Calculated properties

When Mg diffusion by exchange with a vacancy in Si2 Ti1 (Cmcm) (on Si's site, paired with a vacancy of Si, axes a < c < b, rich limits set by the pure elements or spontaneous vacancies, ignoring other compounds) is calculated with RPBE on r²SCAN geometries (remark: the same calculation in r2SCAN missed its lab check; diffusion in real samples may be far faster), the Q with thermal equilibrium vacancies (Ti-rich limit) is 0.65 eV and the Q with thermal equilibrium vacancies (Si-rich limit) is 1.34 eV.

We ran RPBE on r²SCAN geometries on Rh diffusion by exchange with a vacancy in Si2 W1 (I4/mmm) (on W's site, paired with a vacancy of W, rich limits set by the pure elements or spontaneous vacancies, ignoring other compounds) (remark: the same calculation in r2SCAN missed its lab check; may not be converged with the cell's size; an upper bound; diffusion in real samples may be far faster) and found that its Q with thermal equilibrium vacancies (W-rich limit) is 8.91 eV and its Q with thermal equilibrium vacancies (Si-rich limit) is 8.00 eV.